## asymmetric ($\bar{5}$ $\bar{3}$ 4)/($\bar{3}$ 2 1) grain boundary (misorientation 31°) in θ-CuAl$_{2}$ decorated with O interstitials, site no. 46 of 88 in order of increasing energy from a machine-learning potential, 0.91 solutes per nm²
RPBE results
remark: not checked against measurements
segregation energy E$_{seg}$ referenced to the lowest-energy site in bulk CuAl$_{2}$ (negative = favorable): 0.93 eV

## the Σ85 (920)[001] symmetric tilt grain boundary in fcc Rh
RPBE results
remark: not checked against measurements
work of separation of the interface: 3.04 J m-2

## isolated Rh⁰–Cs⁰ atom pair, lowest state found, referenced to the free atoms
scalar-relativistic Hartree-Fock results
remark: not checked against measurements
V(r = 0.35 Å): 9140.8 eV
V(r = 0.4 Å): 6337.2 eV
V(r = 0.45 Å): 4591.2 eV
V(r = 0.5 Å): 3412.7 eV
V(r = 0.6 Å): 1941.5 eV
V(r = 0.7 Å): 1128.7 eV

## GaP, $\mathrm{La_{Ga}}$, electrically neutral
HSE06 (partly with r²SCAN force constants) + T-matrix and Boltzmann transport results
remark: the same calculation in r2SCAN missed its lab check; from a small supercell, whose images affect the defect strongly
defect concentration n$_{d}$ that lowers κ$_{L}$ by 10% at 300 K: 1.4e+18 cm^-3
defect concentration n$_{d}$ that lowers κ$_{L}$ by 50% at 300 K: 2.1e+19 cm^-3